Calculated properties

Within HSE06, K2NaSc3Se6 in Cm (remark: doubtful: it includes the strain energy of another functional's geometry) is found to have an energy relative to the composition-weighted average of KScSe2 and NaScSe2 in their R3m forms of 10.92 meV per atom. Within HSE06, KNa2Sc3Se6 in Cm (remark: doubtful: it includes the strain energy of another functional's geometry) is found to have an energy relative to the composition-weighted average of KScSe2 and NaScSe2 in their R3m forms of 12.18 meV per atom.